First-principles data

crystal; system; method; remark; result
InAs (F-43m) with Al on 1.56% of the In sites (2.8×10²⁰ cm⁻³); periodic array of neutral dopants, at the undoped r2SCAN+rVV10 lattice, no spin-orbit coupling; r²SCAN; not checked against measurements; "energy shift of the top of the valence band on doping, with the cores of the host atoms lined up -0.010 eV; remaining spectral weight at the top of the valence band 99 %; proportion of the VBM wavefunction residing on Al 0.1 %; doping-induced conduction band edge shift (aligned at the host cores) 0.005 eV; unfolded spectral weight of the conduction band minimum 100 %; Al character of the CBM 0.5 %"
InSb (F-43m) with Pb replacing 3.12% of the In atoms (4.5×10²⁰ cm⁻³); periodically arranged neutral impurities, cell dimensions from r2SCAN+rVV10 for the undoped crystal, no spin-orbit interaction; LAK on r2SCAN geometries; "not checked against measurements; its carriers are neither clearly free nor bound"; "energy shift of the top of the valence band on doping, with the cores of the host atoms lined up -0.010 eV; remaining spectral weight at the top of the valence band 99 %; proportion of the VBM wavefunction residing on Pb 0.7 %; difference in valence band edge energy between spin channels (minority minus majority) 0.015 eV"
P42/mnm SnO2 with [I_O] = 1.1×10²¹ cm⁻³ (2.08% of O sites); periodic neutral doping, host r2SCAN lattice, single mirror plane at the site, without spin-orbit coupling; HSE06 on r2SCAN geometries; "not checked against measurements; another form is close in energy, and other methods may prefer it"; "energy shift of the top of the valence band on doping, with the cores of the host atoms lined up -0.106 eV; remaining spectral weight at the top of the valence band 77 %; proportion of the VBM wavefunction residing on I 3.1 %; doping-induced conduction band edge shift (aligned at the host cores) -0.081 eV; unfolded spectral weight of the conduction band minimum 96 %; I character of the CBM 2.1 %"
crystalline GaAlAs2 (P-4m2) with 6.8×10²⁰ cm⁻³ of Zn impurities at 6.25% Ga-site occupancy; ordered alloy phase, periodic dopants in the neutral charge state, undoped r2SCAN lattice vectors, spin-orbit effects omitted; LAK on r2SCAN geometries; not checked against measurements; "energy shift of the top of the valence band on doping, with the cores of the host atoms lined up 0.091 eV; remaining spectral weight at the top of the valence band 97 %; proportion of the VBM wavefunction residing on Zn 2.6 %; doping-induced conduction band edge shift (aligned at the host cores) 0.068 eV; unfolded spectral weight of the conduction band minimum 91 %; Zn character of the CBM 0.4 %"
InAs (F-43m) with Y on 3.12% of the In sites (5.6×10²⁰ cm⁻³); periodic array of neutral dopants, at the undoped r2SCAN+rVV10 lattice, no spin-orbit coupling; TASK on r2SCAN geometries; not checked against measurements; "energy shift of the top of the valence band on doping, with the cores of the host atoms lined up -0.065 eV; remaining spectral weight at the top of the valence band 97 %; proportion of the VBM wavefunction residing on Y 2.0 %; doping-induced conduction band edge shift (aligned at the host cores) 0.093 eV; unfolded spectral weight of the conduction band minimum 93 %; Y character of the CBM 0.4 %"
Sc-doped AlN (P63mc, 2.78% of Al sites substituted, 1.3×10²¹ cm⁻³); neutral dopants arranged periodically, fixed undoped r2SCAN cell, without spin-orbit interaction; TASK on r2SCAN geometries; not checked against measurements; "energy shift of the top of the valence band on doping, with the cores of the host atoms lined up -0.050 eV; remaining spectral weight at the top of the valence band 99 %; proportion of the VBM wavefunction residing on Sc 1.1 %; doping-induced conduction band edge shift (aligned at the host cores) 0.007 eV; unfolded spectral weight of the conduction band minimum 98 %; Sc character of the CBM 0.6 %"
2H-MoTe2 (P63/mmc) with Si on 2.08% of the Te sites (5.4×10²⁰ cm⁻³); bulk layered crystal, periodic array of neutral dopants, at the undoped r2SCAN+rVV10 lattice, no spin-orbit coupling; LAK on r2SCAN+rVV10 geometries; not checked against measurements; "energy shift of the top of the valence band on doping, with the cores of the host atoms lined up -0.018 eV; remaining spectral weight at the top of the valence band 95 %; proportion of the VBM wavefunction residing on Si 0.2 %; doping-induced conduction band edge shift (aligned at the host cores) 0.003 eV; unfolded spectral weight of the conduction band minimum 93 %; Si character of the CBM 0.2 %"
Zn2SnO4 (P4122) doped to 3.1×10²¹ cm⁻³ with H on the O sublattice (6.25% of sites); periodic array of neutral dopants, site beside 3 Zn and 1 Sn, at the undoped r2SCAN lattice, site symmetry 1, no SOC; LAK on r2SCAN geometries; "not checked against measurements; its carriers are neither clearly free nor bound"; "energy shift of the top of the valence band on doping, with the cores of the host atoms lined up -0.038 eV; remaining spectral weight at the top of the valence band 80 %; proportion of the VBM wavefunction residing on H 0.0 %; doping-induced conduction band edge shift (aligned at the host cores) 0.429 eV; unfolded spectral weight of the conduction band minimum 86 %; H character of the CBM 4.6 %"
Ge-doped InGaZnO4 (R3m, 4% of In sites, 4.9×10²⁰ cm⁻³); host crystal with unmixed Ga and Zn layers at its undoped r2SCAN lattice constants, regularly spaced neutral dopants, without spin-orbit effects; r²SCAN; not checked against measurements; "energy shift of the top of the valence band on doping, with the cores of the host atoms lined up 0.000 eV; remaining spectral weight at the top of the valence band 99 %; proportion of the VBM wavefunction residing on Ge 0.0 %; doping-induced conduction band edge shift (aligned at the host cores) -0.067 eV; unfolded spectral weight of the conduction band minimum 98 %; Ge character of the CBM 1.5 %"
Be-substituted SiGe (F-43m, Ge-site dopant fraction 6.25%, dopant concentration 1.5×10²¹ cm⁻³); ordered alloy phase, periodic dopants in the neutral charge state, undoped r2SCAN lattice vectors, spin-orbit effects omitted; LAK on r2SCAN geometries; not checked against measurements; "energy shift of the top of the valence band on doping, with the cores of the host atoms lined up 0.303 eV; remaining spectral weight at the top of the valence band 94 %; proportion of the VBM wavefunction residing on Be 5.3 %; doping-induced conduction band edge shift (aligned at the host cores) 0.173 eV; unfolded spectral weight of the conduction band minimum 98 %; Be character of the CBM 0.6 %"
Re-doped 2H-WSe2 (P63/mmc) with 3.12% of W sites substituted (5.0×10²⁰ cm⁻³); bulk vdW solid, neutral dopant array, undoped-host lattice parameters from r2SCAN+rVV10, site point group mm2, SOC off; LAK on r2SCAN+rVV10 geometries; "not checked against measurements; another form is close in energy, and other methods may prefer it"; "energy shift of the top of the valence band on doping, with the cores of the host atoms lined up -0.023 eV; remaining spectral weight at the top of the valence band 98 %; proportion of the VBM wavefunction residing on Re 2.6 %; difference in valence band edge energy between spin channels (minority minus majority) 0.037 eV; doping-induced conduction band edge shift (aligned at the host cores) 0.003 eV; unfolded spectral weight of the conduction band minimum 85 %"
InAlP2 (P-4m2) with Se on 1.56% of the P sites (3.4×10²⁰ cm⁻³); ordered alloy, periodic array of neutral dopants, at the undoped r2SCAN lattice, no spin-orbit coupling; r²SCAN; not checked against measurements; "energy shift of the top of the valence band on doping, with the cores of the host atoms lined up -0.023 eV; remaining spectral weight at the top of the valence band 98 %; proportion of the VBM wavefunction residing on Se 0.5 %; doping-induced conduction band edge shift (aligned at the host cores) -0.037 eV; unfolded spectral weight of the conduction band minimum 94 %; Se character of the CBM 2.1 %"
C-doped GaAlAs2 (P-4m2, 1.4×10²¹ cm⁻³, 6.25% of As sites substituted); ordered alloy phase, periodic dopants in the neutral charge state, undoped r2SCAN lattice vectors, spin-orbit effects omitted; r²SCAN; not checked against measurements; "energy shift of the top of the valence band on doping, with the cores of the host atoms lined up 0.082 eV; remaining spectral weight at the top of the valence band 96 %; proportion of the VBM wavefunction residing on C 3.4 %; doping-induced conduction band edge shift (aligned at the host cores) 0.019 eV; unfolded spectral weight of the conduction band minimum 96 %; C character of the CBM 2.0 %"
c-ZnS:Cl (F-43m) with Cl_S on 6.25% of S sites, 1.6×10²¹ cm⁻³; neutral dopants arranged periodically, fixed undoped r2SCAN cell, without spin-orbit interaction; r²SCAN; not checked against measurements; "energy shift of the top of the valence band on doping, with the cores of the host atoms lined up -0.112 eV; remaining spectral weight at the top of the valence band 94 %; proportion of the VBM wavefunction residing on Cl 1.4 %; doping-induced conduction band edge shift (aligned at the host cores) -0.151 eV; unfolded spectral weight of the conduction band minimum 99 %; Cl character of the CBM 2.8 %"
ZnTe (F-43m) with Na on 3.12% of the Zn sites (5.6×10²⁰ cm⁻³); periodic array of neutral dopants, at the undoped r2SCAN+rVV10 lattice, no spin-orbit coupling; r²SCAN; not checked against measurements; "energy shift of the top of the valence band on doping, with the cores of the host atoms lined up 0.068 eV; remaining spectral weight at the top of the valence band 95 %; proportion of the VBM wavefunction residing on Na 0.1 %; doping-induced conduction band edge shift (aligned at the host cores) 0.060 eV; unfolded spectral weight of the conduction band minimum 92 %; Na character of the CBM 0.0 %"
H-substituted anatase TiO2 (I41/amd) ([H] = 4.6×10²⁰ cm⁻³, 0.781% of O sites); neutral dopants arranged periodically, fixed undoped r2SCAN cell, without spin-orbit interaction; TASK on r2SCAN geometries; not checked against measurements; "energy shift of the top of the valence band on doping, with the cores of the host atoms lined up -0.027 eV; remaining spectral weight at the top of the valence band 98 %; proportion of the VBM wavefunction residing on H 0.0 %; doping-induced conduction band edge shift (aligned at the host cores) 0.026 eV; unfolded spectral weight of the conduction band minimum 99 %; H character of the CBM 0.0 %"